HSE06 gives Ba2Sr2Bi2S (space group I4/mmm) an atomic volume of 40.2 A^3/atom.
HSE06 predicts that Lu on the Sn site (Lu_Sn) in Ti5Sn3 (space group P63/mcm) (site fraction 1/12) has a density of states within about 0.4 eV of the Fermi energy of 0.567 states/eV per atom.
r²SCAN+rVV10 gives the (100) surface of Zr3SnN (space group Cmcm) (3.4 Å film) a work function of 3.51 eV.
BEEF-vdW gives a (10-10) thin film of ScZr2Zn6 (t_film ≈ 13 Å, surface ∥ parent {11-20}_hex, Li replacing the outermost Zn) a work function of 4.12 eV.
LDA predicts that the (100) surface of BaCu2Sb2 (space group P4/nmm) (9.3 Å film) (remark: doubtful: it includes the strain energy of another functional's geometry) has a surface energy per unit area of 0.81 J/m^2.
LDA predicts that a two-dimensional structure of SrH2S2 (space group P-3m1) (1 layer thick) has an effective mass of electrons of 0.46 m_0.
HSE06 gives Ir substituting for Co in V6RhCo (space group Pm-3) (1 in 4) a ΔE_sub of -2.36 eV.
MS1 predicts that a two-dimensional structure of Tl2O2ClBr (space group Pmm2) (1 layer thick) (remark: doubtful) has an E_vac − E_CBM of 6.29 eV.
r2SCAN predicts that the (10-10) surface of Hf3Ti3Ge2Si (space group P-62m) (18.1 Å film) has a surface energy per unit area of 2.35 J/m^2.
evGW@r²SCAN gives Li3AlGa2O6 (space group Cm) a theoretical band gap of 4.33 eV.
LDA predicts that Nb on the W site (Nb_W) (next to 6 Se) in W3MoSe3Te5 (space group P3m1) (site fraction 1/9) has a theoretical largest gap near EF of 0.206 eV and a theoretical gap between the highest occupied and lowest unoccupied levels of 0.000 eV.
PBEsol gives LiCu2AgZrSe4 (space group P-42m) an atomic volume of 22.2 A^3/atom.
PBEsol gives Al on the Zn site (Al_Zn) (site 2 of 2) in Pd12Zn3Bi (space group P4/mmm) (site fraction 1/6) a ΔE_sub of -1.30 eV.
r2SCAN gives N on the O site (N_O) (4-fold site) in Zr3TiO8 (space group P-43m) (dopant: N, 3.12%) a theoretical largest gap near EF of 3.087 eV and a theoretical gap between the highest occupied and lowest unoccupied levels of 0.000 eV.
r2SCAN predicts that the (100) surface of Au2PdSn (space group I-4m2) (6.1 Å film) has a work function of 4.75 eV.
LDA gives Zr on the Al site (Zr_Al) in A15 Mo3Al (space group Pm-3n) (site fraction 1/8) a density of states within about 0.4 eV of the Fermi energy of 0.505 states/eV per atom.